Calculated properties

* KTlSe [P4/nmm]: r²SCAN density 5.38 g/cm³, energy above competing phases 71 meV/atom, cohesive energy 2.65 eV/atom